Computed values

α-quartz SiO2 (P3221), Mg on Si's site next to interstitial Li, net spin 1 μB at charge +2 and 2 μB at charge +1, in a metastable form at charge +1
functional: HSE
remark: it has rearranged away from the named sites; the same atoms are lower as another defect
ΔQ (+2/+1): 8.85 amu^½ Å
maximum ionic displacement between the +2 and +1 charge states: 1.02 angstrom

anatase titanium(IV) oxide, N_O defect, total magnetic moment 1 μB for q = +4 and 2 μB for q = +3, metastable configuration at q = +4
functional: r²SCAN
remark: it has rearranged away from the named sites; one charge is never the lowest (negative U)
ΔQ (+4/+3): 5.11 amu^½ Å
maximum ionic displacement between the +4 and +3 charge states: 0.88 angstrom